DFT results

1. hexagonal iron diboride (FeB2) (P63/mmc), (10-10) facet, d_slab = 4.8 Å: DFT-r2SCAN net magnetization 0.2 Bohr magnetons per atom